1. α-cristobalite SiO2(101) with 4.9 single silanols per nm², F atom (in C2H5F4W; bonded to W) of the adsorbed product of the step O-WF5* + BEt3 → O-WEtF4* + BEt2F (earlier: WF6 binds at O-H and loses F as HF), coverage 0.61 per nm²: r²SCAN ΔSCF on r²SCAN+rVV10 geometries (remark: not checked against measurements; the product may have lower forms; less sure, as electrons probably drifted into a level that the hole pulls down) F 1s core-electron binding energy shift (ΔCEBE) relative to F bound to W in an isolated WF6 molecule -1.43 eV, electronic relaxation part of the fluorine 1s XPS shift, referenced to F attached to W in WF6 vapour -0.96 eV
2. monoclinic HfO2 (P21/c), F on O's site next to Si on Hf's site, charge +1, on the O site with 3 Hf at 2.04 to 2.14 Å, atom: F with 2 Hf at 2.12 to 2.22 Å, 3 O at 2.54 to 2.75 Å and 1 Si at 2.57 Å, part of the defect: HSE06 ΔSCF on r²SCAN geometries (remark: such values missed their lab check, which had only other elements) F 1s core-level shift with respect to F_O in the +1 charge state -1.12 eV